* reaction IrO(Cp)* → Ir(Cp)* + O* on Ir(111): harmonic transition-state theory on r2SCAN+rVV10//rev-vdW-DF2 (remark: the same calculation in rev-vdW-DF2 missed its lab check on barriers; an adsorbate's ring lies on the surface, and has nearly left its metal; the barrier may be far too high, as the path may not begin at the reactant's lowest pose) log10 k_fwd (s⁻¹) at 200 °C 7.3, log10 k_fwd (s⁻¹) at 300 °C 8.5, log10 k_fwd (s⁻¹) at 400 °C 9.4
* Ru on W's site beside an adatom of H in free-standing monolayer 2H-WS2: r2SCAN+rVV10+SOC (remark: such values missed their lab check) E(+/0) - E_VBM 0.59 eV, E_CBM - E(+/0) 1.12 eV, (+1/0) charge transition level relative to the vacuum level -5.14 eV, E(0/-) - E_VBM 1.48 eV, E_CBM - E(0/-) 0.23 eV, (0/-1) charge transition level relative to the vacuum level -4.24 eV
* BN (space group F-43m), C on B's site next to Mg on B's site, charge 0, Cs symmetry, atom: the defect's C, with 4 N as neighbours: r²SCAN maximum eigenvalue of the atom's 3×3 on-site Hessian block (all other atoms frozen) 46.2 eV/Å², on-site force constant along the intermediate principal axis (all other atoms fixed) 37.9 eV/Å², on-site force constant along the softest direction (all other atoms fixed) 36.6 eV/Å²
* HfSiO4 (space group I41/amd), Si on Hf's site next to a vacancy of Hf, charge -1, spin 1/2, about C1 symmetry, nucleus: Si with 4 O at 1.62 to 1.63 Å, 3.49 Å from the atom with the most spin: HSE06 (remark: the isotropic part lacks core polarization) ²⁹Si principal hyperfine coupling constant (smallest in magnitude) 0.15 MHz, median-magnitude eigenvalue of A(²⁹Si) 1.21 MHz, largest-magnitude principal value of the ²⁹Si hyperfine tensor 1.26 MHz
* anatase-phase TiO2 in which 2 In and 1 W replace Ti atoms in a cell of 16 formula units, stress-free C2 structure, lowest-energy arrangement identified, parent anatase axes, a ≤ b: PBEsol (remark: the same calculation in r2SCAN+rVV10 missed its lab check; the cell is polar, so this may be a frozen ferroelectric's response) soft-mode wavenumber along a 234 cm-1, soft phonon frequency for polarization along b 234 cm-1, c-axis soft-mode frequency 317 cm-1, fractional soft-mode contribution to ε_ion along a 0.24, b-axis soft-mode contribution normalized to the b-axis ionic dielectric constant 0.24, fractional soft-mode contribution to ε_ion along c 0.30
* the reaction HCl* → Cl* + H* on Ru(0001) precovered with 6.9 Cl per nm², 1.02 nm² cell: RPBE//rev-vdW-DF2 (remark: not checked against measurements; an adsorbed state may be short-lived) reaction energy for separately adsorbed reactants and products -0.01 eV
* gas-phase dissociative ionization e⁻ + S(NHMe)(NEtMe) → S(NHMe)⁺ + NEtMe + 2 e⁻: CCSD(T)//ωB97X-D3(BJ) (remark: not checked against measurements) 0 K thermochemical limit for the reaction 10.20 eV
* 1T-CdCl2 bilayer in the AA (AbC AbC) configuration, anion positions in capital letters, lowest atomic plane first: optB86b-vdW (remark: not checked against measurements) valence band edge referenced to the upper vacuum level -8.056 eV, E_CBM w.r.t. the vacuum above the top surface -4.363 eV
* initially bare α-Al2O3(0001), after replacing 2.9 O per nm² by S, 1.37 nm² cell: r2SCAN+rVV10 (remark: a rebuilt layer, which a real surface needn't reach; from a provisional projection) mean S-Al ICOHP for added sulfur bonded to 2 Al -6.70 eV, average covalent bond order ICOBI between S and Al for newly added S bonded to 2 Al 0.96
* a-InGaZnO (In:Ga:Zn = 2:1:2), metal with a share of the trapped electrons at interstitial H (charge -1; with two electrons trapped on metals): LAK on r2SCAN geometries (remark: such values missed their lab check, which had only other elements; a learned potential made the glass; most sites may ionize in a larger cell; some sites aren't minima in HSE06; most sites include a lasting rearrangement of the glass; most sites are probably less stable than at charge +1) mean abs(C_Q) of ¹¹⁵In bonded to 5 O (9 sites) 256 MHz
* SiC (space group F-43m), uniaxial tension along [100] superimposed on a constant hydrostatic tensile stress of 2 GPa, other stress components relaxed, stress and strain relative to the hydrostatic state: r²SCAN transverse strain along [010] at 30% tensile strain -1.2 %, transverse strain along [010] at 32.5% tensile strain -0.9 %, transverse strain along [010] at 35% tensile strain -0.8 %, transverse strain along [010] at 37.5% tensile strain -0.6 %, transverse strain along [010] at 40% tensile strain -0.7 %
* vacancy-compensated Gd-doped HfO2 (monoclinic, P21/c) with 12.5% Gd on cation sites and 3.12% vacancies on O sites, epitaxially strained to the (001) plane of the polar phase at 0% biaxial strain, in its own lowest-energy orientation, single Hf28Gd4O62 SQS: r2SCAN+rVV10 (remark: not checked against measurements) ΔE relative to the polar Pca2_1 film -9.4 meV per formula unit
* cleavage of the Si–O bond by aqueous F⁻ in the SiF3-OSiH3 cluster model of SiO2, 6 additional explicit water molecules, 1 M etchant, associative mechanism: PBE0-D3(BJ)/SMD//B3LYP-D4 (remark: this method missed its lab check) G(product complex) − G(separated reactants) at 25 °C -29.3 kJ/mol
* amorphous Ga-Zn oxide (Ga:Zn = 1:2), Zn atom (neighbours O at 1.81, 1.84 and 2.04 Å; nearest metal Zn at 2.79 Å; 2.12 Å from the defect) at an O vacancy (charge +2; the missing O was bonded to 1 Ga and 3 Zn; nearest metals Zn at 2.1 Å, Zn at 2.3 Å, Zn at 2.5 Å, Ga at 3.1 Å and Zn at 3.3 Å): r²SCAN (remark: not checked against measurements; a learned potential made the glass; includes a lasting rearrangement of the glass; without the cell's charged background, about 0.2 eV higher per unit of positive charge; with the core hole its sign may differ) initial-state Zn 1s core-level binding energy shift relative to the Zn average in the defect-free film 1.01 eV, change in the atom's initial-state Zn 1s binding energy on introducing the defect 1.53 eV
* V_O with OH added near the Si4O5N2/Si(001) interface, a-Si4O5N2 side of interface 1, d = 0.3 Å: HISS (remark: one site in one model; shallow levels aren't counted; a lower structure may be missing; a nearby site is lower; a lower state of another sort isn't counted; its depth differs with its charge) charge state of lowest formation energy with E_F at the silicon valence band edge 1 e, stable charge q with the Fermi energy at the bottom of the Si conduction band -1 e
* oxygen vacancy in low-density amorphous InGaZnO4 (4.75 g/cm³), over 31 sampled electron-trap-capable sites, E_C − E_F = 0 eV: HISS (remark: a learned potential made the glass; not checked against measurements) fraction of sites where charge state 0 has the lowest formation energy 90 %, fraction of sites where charge state +2 has the lowest formation energy 10 %
* a-InGaZnO (In:Ga:Zn = 10:1:1), In atom (with a share of the trapped electrons; neighbours O at 2.12, 2.12 and 2.14 Å; nearest metal Ga at 2.69 Å; 2.64 Å from the defect) at interstitial H (charge -1; as a hydroxyl; nearest metals In at 2.6 Å, In at 2.6 Å, In at 2.8 Å, In at 2.9 Å and Zn at 2.9 Å): r2SCAN ΔSCF (remark: not checked against measurements; a learned potential made the glass; metals trap two of the electrons, and in HSE06 such forms are almost never as stable as charge +1; includes a lasting rearrangement of the glass; without the cell's charged background, about 0.2 eV higher per unit of positive charge) In 3d chemical shift in binding energy, referenced to the average of all In sites in the defect-free film -0.25 eV
* the reaction Si2Cl6* → 2 SiCl3* on Si-terminated tetragonal MoSi2(112) precovered with 1.8 C6H6 per nm², 1.65 nm² cell: r2SCAN+rVV10//rev-vdW-DF2 (remark: the same calculation in rev-vdW-DF2 missed its lab check on clean surfaces' barriers; only an estimate, as no saddle converged; further bonds break past the saddle) forward activation barrier from the adsorbed reactant 1.37 eV, transition-state energy referenced to the vapor-phase reactant 0.63 eV
* Al-site-doped AlAs (F-43m) with 6.8×10²⁰ Si atoms per cm³ (3.12% of that sublattice), regularly spaced neutral dopants, constrained to the pristine r2SCAN cell, no SO coupling: TASK on r2SCAN geometries (remark: not checked against measurements) E_F − E_CBM 0.305 eV
* YAG (Y3Al5O12) (space group Ia-3d), Cr_Al, substitutional site 16a, coordination number 6 with O ligands, mean bond length at the site 1.92 Å: HSE06 nearest-neighbour Cr–O distance, charge state -1 2.03 Å, chromium displacement from the lattice site in the -1 charge state 0.00 Å
* reaction AlH3(N(CH3)3)* → AlH3* + N(CH3)3* on Al-terminated Al3Ti(110) precovered with 3.6 CH3CH(CH3)O per nm², in-plane cell area 1.4 nm²: rev-vdW-DF2 (remark: this method missed its lab check on clean surfaces' barriers; the layer rearranges into a higher form than its reference, and a lower one may exist; the barrier may be far too high, as the top wasn't joined to the reactant; no saddle, as the path falls straight to the products) peak energy of the proposed reaction pathway with respect to the adsorbed reactant 0.66 eV, E_a,app along the proposed path (gas-phase reactant as reference) -0.13 eV
* ZrI4 on aluminum-terminated D0₂₃-structured ZrAl3(110): detailed balance with unit sticking on rev-vdW-DF2 (remark: this method missed its lab check on binding energies) log10 k_des (s⁻¹) at 200 °C -10.9, log10 k_des (s⁻¹) at 300 °C -5.9, log10 k_des (s⁻¹) at 400 °C -2.5
* a-InGaZnO (In:Ga:Zn = 1:3:2), O atom (neighbours Ga at 1.92 Å (which has 4 O), Ga at 2.02 Å (4 O), Zn at 2.04 Å (4 O), Zn at 2.14 Å (4 O)), melt-quench model no. 8, without defects, 1 eV smearing, energy calibration from the experimental ZnO peak position: r2SCAN with a full core hole (remark: such values missed their lab check; a learned potential made the glass) oxygen K-edge XAS onset (0.25 Mb cross-section threshold) 532.91 eV, centroid energy of the O K-edge absorption spectrum between 528 and 548 eV 538.29 eV, energy of the 1st of 2 peaks in the oxygen K-edge X-ray absorption spectrum 534.6 eV, energy position of oxygen K-edge XANES peak 2 of 2 544.6 eV
* reaction Ni(CH2CHCH2)(Cp)* → Ni(cyclo[CCHCHCHCH])(CH2CHCH2)* + H* on Ni/Si-terminated NiSi(111) precovered with 7.8 Ni per nm², in-plane cell area 1.16 nm²: optB88-vdW//rev-vdW-DF2 (remark: the same calculation in rev-vdW-DF2 missed its lab check on clean surfaces' barriers; it binds differently on the clean surface) difference in gas-referenced transition-state energy between the covered and clean surfaces (covered − clean) -1.87 eV
* WC (space group P-6m2), Fe_C: r²SCAN Fe Bader charge -0.23 e, Fe magnetic moment 1.53 Bohr magnetons, Ω_rel 9.2 Å^3, nearest Fe–W separation 2.32 Å, nearest Fe–C separation 2.82 Å
* amorphous In-Zn-O with In:Zn = 1:5, O atom (bonded to 4 Zn; 3.53 Å from the defect) at an O vacancy (charge +2; the missing O was bonded to 4 Zn; nearest metals Zn at 1.9 Å, Zn at 2.0 Å, Zn at 2.1 Å, Zn at 2.9 Å and Zn at 3.3 Å): r²SCAN (remark: such values missed their lab check; a learned potential made the glass) NQCC C_Q for ¹⁷O -2.60 MHz, asymmetry η_Q of the quadrupole coupling tensor 0.40
* amorphous Ga-Zn oxide (Ga:Zn = 5:1), O atom (bonded to 3 Ga; 3.74 Å from the defect) at interstitial H (charge -1; as H on metal; nearest metals Ga at 1.7 Å, Zn at 1.7 Å, Ga at 3.0 Å, Ga at 3.1 Å and Ga at 3.2 Å): LAK on r2SCAN geometries (remark: such values missed their lab check; a learned potential made the glass; usually not the lowest form at this charge; includes a lasting rearrangement of the glass) NQCC C_Q for ¹⁷O 4.66 MHz
* hydroxylated α-cristobalite SiO2(101) surface with a single-silanol density of 4.9 OH/nm², etch step (*O)3Si(OH) + HF(g) + NH3(g) → (*O)2SiF(OH) + *OH + NH3(g) (HF breaking the Si-O back bond, with NH3 as the proton's relay), surface area of 1.63 nm² per cell: RPBE//r2SCAN+rVV10 (remark: not checked against measurements; a proton is already shared or passed in the adsorbed state; other bonds change too) ΔE_co-ads of the two molecules prior to reaction (negative means binding) -1.02 eV
* 6-layer WSe2 multilayer stacked AbA BcB CaC AbA BcB AbA from the bottom up, anion positions in capital letters, lowest atomic plane first: r2SCAN+rVV10 (remark: not checked against measurements) contribution of layer 6 from the bottom to the valence band maximum 10 %, energy of the conduction band bottom at 0.56 of the Γ-to-K line with the top-side vacuum level set to zero -3.879 eV, share of the CBM partial charge density in layer 1 from the bottom 23 %, share of the CBM partial charge density in layer 2 from the bottom 38 %, share of the CBM partial charge density in layer 3 from the bottom 26 %, share of the CBM partial charge density in layer 4 from the bottom 10 %
* amorphous In-Ga-Zn oxide (In:Ga:Zn = 1:4:1), Ga atom (bonded to 4 O at 1.81 to 1.92 Å), defect-free, quenched sample 6: HSE06 on r2SCAN geometries (remark: such values missed their lab check; a learned potential made the glass; the sign means little, as η is near 1) ⁷¹Ga quadrupolar coupling constant C_Q -17.9 MHz
* carbon in place of oxygen plus added hydrogen close to where amorphous Al2O3 meets the (001) surface of bixbyite-phase In2O3, a-Al2O3 side of interface 1, d = 0.4 Å: r²SCAN (remark: one site in one model; the passivant doesn't stay bonded at the defect; its depth differs with its charge; this method missed its lab check) O-H bond length, charge state +7 0.974 Å, harmonic O–H stretching wavenumber in charge state +7 3612 cm-1, anharmonic O-H stretch LVM frequency, charge state +7 3431 cm-1, harmonic ν(O-D) at q = +7 2630 cm-1, anharmonic fundamental O–²H stretch wavenumber, charge state +7 2533 cm-1
* polar orthorhombic (Pca21) Hf0.25Zr0.75O2 with Ti on 3.12% of the cation sites, stress-free, one quasi-random Zr24Hf7TiO64 cell, uniform polarization reversal with oxygen crossing the cation planes, through Pbcm: PBEsol (remark: the same calculation in r2SCAN+rVV10 missed its lab check; real films switch at far lower fields) forward intrinsic coercive field (maximum-slope estimate from the switching path) 14.5 MV/cm, backward-switching intrinsic E_c, from the steepest gradient of the energy–polarization path 14.5 MV/cm